rev-vdW-DF2 gives the band of the C-H stretch of CH bonded to two C and Ru (5 modes per cell) at the reacting site after the step O-H* + RuCp2 → O-Ru(C5H5)* + CpH on α-cristobalite SiO2(101) surface with 4.9 single silanol groups per nm² (cell area 1.6 nm²) (remark: not checked against measurements; the product may have lower forms) an infrared intensity per cell for polarization perpendicular to the surface of 3.0 km/mol.

r2SCAN+rVV10 gives the band of the umbrella of SiH3 bonded to Ge (mixed with the umbrella of SiH3 bonded to Si; one mode per cell) at the reacting site after the step Si2H6(g) → SiH3* + SiH3* (at neighbouring atoms of two dimers in one row (bare Si and bare Ge)) on Si(001)-(2×1) slab with the remaining surface sites passivated by hydrogen (cell area 2.4 nm²) (remark: not checked against measurements; this method's intensities are noisy on Si and Ge, and weak ones by twofold or more; the product may have lower forms) an infrared intensity per cell for polarization perpendicular to the surface of 17 km/mol.

PBEsol predicts that the band of the symmetric N-H stretch of hydrogen-bonded NH2 bonded to Si (one mode per cell) at the reacting site after the step N-H* + HfCp(NMe2)3 → N-Hf(C5H5)(NMe2)2* + HNMe2 on (0001) face of beta-Si3N4 carrying 6.0 NH2 sites and 6.0 NH sites per nm² (cell area 1.5 nm²) (remark: not checked against measurements; the product may have lower forms) has an infrared intensity per cell for polarization perpendicular to the surface of 29 km/mol.

rev-vdW-DF2 gives the band of the rock of SiH2 bonded to Ge and Si (mixed with the rock of SiH3 bonded to Si; one mode per cell) at the reacting site after the step Si2H6(g) → Si2H5* + H* (at two bonded surface atoms (bare Ge and bare Ge)) on otherwise H-covered Ge(110) (1.4 nm² cell) (remark: not checked against measurements; the product may have lower forms; less sure, as it couples to atoms that were held) an infrared intensity per cell for polarization perpendicular to the surface of 0.6 km/mol.

rev-vdW-DF2 gives the band of the O-H stretch of weakly hydrogen-bonded OH bonded to two Al (the lower in wavenumber of 2 such; one mode per cell) at the reacting site after the step O-H* + SiMe2(NMe2)2 → O-SiMe2(NMe2)* + HNMe2 on hydroxylated alpha-Al2O3 (0001) carrying 15.3 × 10¹⁴ bridging OH/cm² (cell area 1.4 nm²) (remark: not checked against measurements; the product may have lower forms) an infrared intensity per cell for polarization perpendicular to the surface of 24 km/mol.

r2SCAN+rVV10 gives the band of the O-H stretch of weakly hydrogen-bonded OH bonded to Sn (6 modes per cell) on hydroxylated rutile SnO2(110), with 4.7 terminal OH and 4.7 bridging OH per nm² (cell area 1.3 nm²) (remark: not checked against measurements) an infrared intensity per cell for polarization perpendicular to the surface of 63 km/mol.

r2SCAN+rVV10 predicts that the band of the rock of CH2 bonded to C and N (mixed with the rock of CH3 bonded to C; rock of CH3 bonded to N; the higher in wavenumber of 2 such; one mode per cell) at the reacting site after the step N-H* + Hf(NEtMe)4 → N-Hf(NEtMe)3* + HNEtMe on AlN(10-10), with one NH2 on each top Al and one H on each top N (0.9 nm² cell) (remark: not checked against measurements; noisy force constants; the product may have lower forms) has an infrared intensity per cell for polarization perpendicular to the surface of 3.0 km/mol.

rev-vdW-DF2 gives the band of the symmetric C-H stretch of CH2 bonded to C and S (one mode per cell) at the reacting site after the step EtSH → SEt* + H* (EtSH dissociates at a bond to H) on clean Mo(110) surface (cell area 1.1 nm²) (remark: not checked against measurements; the product may have lower forms) an infrared intensity per cell for polarization perpendicular to the surface of 1.3 km/mol.

r2SCAN+rVV10 predicts that the band of the bend of OH bonded to two Hf (the 3rd highest in wavenumber of 3 such; one mode per cell) at the reacting site after the step OH* + EtSH → SEt* + H2O on hydroxylated monoclinic HfO2(-111) with terminal and bridging OH densities of 2.3 and 2.3 nm⁻² respectively (cell area 1.3 nm²) (remark: not checked against measurements; the product may have lower forms) has an infrared intensity per cell for polarization perpendicular to the surface of 4.0 km/mol.

rev-vdW-DF2 gives the band of the N-H stretch of hydrogen-bonded NH bonded to three Ga (6 modes per cell) on GaN(10-10), with one F on each top Ga and one H on each top N (cell area 1.0 nm²) (remark: not checked against measurements) an infrared intensity per cell for polarization perpendicular to the surface of 110 km/mol.

PBEsol predicts that the band of the antisymmetric Mo-O stretch of O bonded to Mo (one mode per cell) at the reacting site after the step Si-H* + MoO2Cl2 → Si-MoO2Cl* + HCl on H-saturated Si0.5Ge0.5(100)-(2×1) with one H per dimerized surface atom (cell area 1.2 nm²) (remark: not checked against measurements; one random arrangement of the alloy; the product may have lower forms; rough, from few k-points) has an absolute IR intensity A per cell (E ∥ surface, both directions summed) of 180 km/mol.